DFT results

## O_i near the a-HfO₂/a-InGaZn₄O₇ interface, 3.1 Å into the amorphous InGaZn4O7 from interface 1, bonded to 1 Ga + 1 In + 2 Zn at charge 0, bonded to 1 Ga + 1 In + 2 Zn at charge -2
DFT-HSE06 results
remark: one site in one model
spin-only total magnetic moment of the supercell, charge state -2: 0.00 μ_B
closest-neighbor bond length of the O atom, to Zn, charge state -2: 1.925 Å
IAO partial charge on O (charge state -2): -1.05 e

## aminated monoclinic HfO₂(001) slab with 3.8 NH₂ and 3.8 OH per nm², both in bridge sites, surface Hf atom (bonded to 6 O, and to O of the adsorbate; 1.6 Å below the adsorbate-free surface's top heavy atom) beside intact adsorbed acetic acid, at a coverage of 0.95/nm²
PBEsol ΔSCF on r2SCAN+rVV10 geometries results
remark: its lab check passed, but had no case like this; the surface is metastable, as it has a lower form; at best metastable, as a reacted form is lower; a bond of the surface opens; less sure for a transition metal in a compound
binding energy offset of the hafnium 4f7/2 photoemission peak from the substrate's own peak: 0.16 eV

## a-SiO₂ (4.1 OH/nm²), H2O adsorbed on a full inhibitor layer of HCOOH (bound by HCOOH + OH* → CHO2* + H2O; 4.1 per nm²), cell footprint 1.45 nm²
transition-state theory on r2SCAN+rVV10 results
remark: this method missed its lab check on layers' densities and losses; one patch of a glass that a learned potential made; the reference surface relaxed to a lower form; the slab has a lower form
Arrhenius parameter Ea of molecular desorption at 250 °C: 0.44 eV
base-10 logarithm of the Arrhenius A factor for non-dissociative desorption in s⁻¹ at 250 °C: 14.9
log10 k_des (k_des in s⁻¹) for desorption of the intact molecule at 150 °C: 9.7
log10 k_des (k_des in s⁻¹) for desorption of the intact molecule at 250 °C: 10.7
log10 k_des (k_des in s⁻¹) for desorption of the intact molecule at 350 °C: 11.4
log10 k_des (k_des in s⁻¹) for desorption of the intact molecule at 450 °C: 11.8

## gaseous CH2FCHF2, name: 1,1,2-trifluoroethane
ωB97M-V without VV10//ωB97X-D3(BJ) results
dipole moment μ: 1.55 D
mean static electronic polarisability: 4.51 Å³